Computed values

According to HSE06 hybrid DFT, sodium lanthanum oxide (NaLaO2) in R-3m, rhombohedral has a calculated minimum direct band gap of 5.85 eV.
According to HSE06 hybrid DFT, KBi3O4I2 in Cm has a calculated minimum direct band gap of 2.72 eV and a mass density of 7.13 g/cm³.